- baddeleyite (O2Zr), H interstitial defect, charge 0, spin 1/2, about C1 symmetry, nucleus: Zr with 7 O at 2.05 to 2.29 Å, 3.32 Å from the atom with the most spin: HSE06 (remark: not checked against measurements; this charge is never the stable one) quadrupole coupling eQVzz/h of ⁹¹Zr -21.6 MHz, field-gradient asymmetry η 0.38
- HfZrO4 (Pc), interstitial H, polar orthorhombic phase, Hf and Zr in alternate (001) planes, charge 0, spin 1/2, about C1 symmetry, nucleus: Zr with 7 O at 2.10 to 2.29 Å and 1 H at 2.56 Å, with the most spin: HSE06 (remark: not checked against measurements; this charge is never the stable one) quadrupole coupling eQVzz/h of ⁹¹Zr 29.4 MHz, field-gradient asymmetry η 0.18